* SrIr<sub>2</sub>Al<sub>10</sub> (Cmcm, orthorhombic), Ir-193 Moessbauer spectrometry: r²SCAN Ir Mössbauer isomer shift with respect to iridium metal 0.13 mm/s